{"compound": "α-cristobalite SiO₂(101) with a single-silanol density of 4.9 nm⁻²", "system": "band of the symmetric Ga-O stretch of OH bonded to Ga (mixed with the Ga-O stretch of O bonded to Ga and Si; one mode per cell) at the reacting site before the step Ga-O-H* + HfCl4 → Ga-O-HfCl3* + HCl (earlier: GaMe3 binds at O-H and loses Me as CH4, then H2O replaces the grafted group's Me with OH, releasing CH4 (twice)), supercell cross-section 1.6 nm²", "method": "PBEsol", "remark": "another conformer than in r2SCAN+rVV10", "mean bond length ⟨r⟩ of the stretching bonds [Å]": 1.817}